## Rb2MoO4 [C2/m], +2.25% uniaxial strain along [100], other dimensions held
PET-OMAD-S (machine-learned potential) results
E(ε) − E(0): 1.359 meV atom⁻¹
σ (uniaxial, tension positive): 0.915 GPa

## TiNb₂N₃ (titanium niobium nitride) [Immm, orthorhombic], -2% uniaxial deformation along [001]
MACE-MPA-0 (machine-learned potential) results
E(ε) − E(0): 2.275 meV atom⁻¹
σ (uniaxial, tension positive): -3.481 GPa

## WMoO₆ (tungsten molybdenum oxide) [Fm-3m, cubic], (001) biaxial strain, ε = +2%
PW91 results
E(ε) − E(0): 16.81 meV atom⁻¹
average of the two in-plane principal stresses (tension taken as positive): 10.44 GPa

## GeSiC [Imm2, orthorhombic], (001) biaxial strain, ε∥ = +2%, ε⊥ = 0
GFN1-xTB (tight binding) results
E(ε) − E(0): 10.26 meV atom⁻¹
average of the two in-plane principal stresses (tension taken as positive): 5.183 GPa

## GeSi₂N₄ [Pm, monoclinic], +1% uniaxial deformation along [010]
GFN1-xTB (tight binding) results
E(ε) − E(0): 1.052 meV atom⁻¹
σ (uniaxial, tension positive): 2.950 GPa

## Zr₃TiPt₄Si₄ (zirconium titanium platinum silicide) [Pm, monoclinic], (001) biaxial strain, ε = +2%
PET-MAD-S 1.6 (machine-learned potential) results
E(ε) − E(0): 11.37 meV atom⁻¹
average of the two in-plane principal stresses (tension taken as positive): 5.568 GPa

## AuAlSe₂ (gold aluminum selenide) [Pmn2₁, orthorhombic], -2.4% uniaxial deformation along [100]
PET-OMat-S+D3(BJ) (machine-learned potential) results
E(ε) − E(0): 3.117 meV atom⁻¹
σ (uniaxial, tension positive): -1.800 GPa

## WSSe [R3m, rhombohedral], (0001) biaxial strain, ε = +1.5%
GFN1-xTB (tight binding) results
E(ε) − E(0): 5.374 meV atom⁻¹
average of the two in-plane principal stresses (tension taken as positive): 3.200 GPa